Calculated properties

Calculations on CCHCHCHCCH<sub>2</sub>CH<sub>2</sub>CO(ads) → CCHCHCHCCHCH<sub>2</sub>CO(ads) + H(ads) on the Rh(111) surface with RPBE//rev-vdW-DF2 yield an activation energy from the adsorbed reactant of 0.88 eV.